r2SCAN on HSE06 geometries gives the C-C pair (C<sub>Si</sub>–C<sub>i</sub>) in 4H-SiC (4H polytype, charge -1, spin 1/2, on the quasi-cubic site of Si, about Cs symmetry, nucleus: C with 3 C at 1.43 to 1.58 Å, part of the defect, 1.43 Å from the atom with the most spin) (remark: in a test radical the isotropic part was over 25% off the all-electron value) a ¹³C isotropic hyperfine parameter a<sub>iso</sub> of -16.4 MHz and an anisotropic ¹³C HFC A<sub>aniso</sub> (A∥ = A<sub>iso</sub> + 2A_aniso) of -0.92 MHz.
DD-PBE0 on HSE06 geometries gives the Be-Be pair (Be<sub>C</sub>–Be<sub>C</sub>) in diamond (C) (charge 0, spin 1, about C3v symmetry, nucleus: C with 4 C at 1.51 to 1.55 Å, 1.51 Å from the atom with the most spin, mean of 3 alike) a ¹³C isotropic hyperfine parameter a<sub>iso</sub> of -5.07 MHz, an anisotropic ¹³C HFC A<sub>aniso</sub> (A∥ = A<sub>iso</sub> + 2A_aniso) of 0.73 MHz and a net unpaired spin inside the atomic Voronoi polyhedron of 0.001 electrons.
DD-PBE0 on HSE06 geometries predicts that C on N's site next to Si on Al's site in wurtzite AlN (P63mc) (charge +1, spin 1/2, about Cs symmetry, nucleus: C with 1 Si at 1.82 Å and 3 Al at 1.99 to 2.11 Å, part of the defect and with the most spin) has a ¹³C isotropic hyperfine parameter a<sub>iso</sub> of 24.9 MHz, an anisotropic ¹³C HFC A<sub>aniso</sub> (A∥ = A<sub>iso</sub> + 2A_aniso) of 54.9 MHz and a net unpaired spin inside the atomic Voronoi polyhedron of 0.608 electrons.